| compound | case | method | remark | log10 of the pre-exponential factor in s⁻¹ at 25 °C, including the zero-point contribution | common logarithm of the rate constant in s⁻¹ at T = 400 °C, given a molecule neighboring the bond | reaction rate per bond at 400 °C in equilibrium with a gas reservoir at 1 bar (log10 of the value in s⁻¹) | log10 of the pre-exponential factor in s⁻¹ at 400 °C, including the zero-point contribution | common logarithm of the rate constant in s⁻¹ at T = 900 °C, given a molecule neighboring the bond | reaction rate per bond at 900 °C in equilibrium with a gas reservoir at 1 bar (log10 of the value in s⁻¹) |
|---|---|---|---|---|---|---|---|---|---|
| amorphous GeSe2 | reaction Ge-Se + H2O → Ge-OH + H-Se of one molecule with one Ge-Se bond, at one 2.39 Å bond picked as typical, with the attacked Ge bonded to 4 Se, and the leaving Se to 2 Ge at an angle of 78° to the bond | transition-state theory on r2SCAN+rVV10 | not checked against measurements; a learned potential made the glass; the highest of 2 saddles; no tunnelling or back reaction | 10.7 | -0.8 | -3.8 | 10.2 | 3.6 | -0.2 |